When Ba4YCo3O12 [Cm, monoclinic] is calculated with HSE06, the calculated least direct gap is 1.73 eV.
We ran r2SCAN on Y2CO [R-3m, rhombohedral] and found that its colour CIELAB (L*) is 61, its colour CIELAB (a*) is -1, its colour CIELAB (b*) is 3 and its colour CIELAB (C*) is 3.
When potassium bismuthate (KBiO3) [Pn-3, cubic] is calculated with r2SCAN, the elastic constant (C11) is 128 GPa, the elastic constant (C12) is 33.0 GPa and the elastic constant (C44) is 24.3 GPa.
We ran r²SCAN+rVV10 on K4BiPu3S8 [R-3m, rhombohedral] and found that its electrons per atom (filled shells, Pu 5f) is 5.3, its band centre from the valence band top (filled shells, Pu 5f) is -0.60 eV, its electrons per atom (filled shells, S 3p) is 4.8 and its band centre from the valence band top (filled shells, S 3p) is -2.81 eV.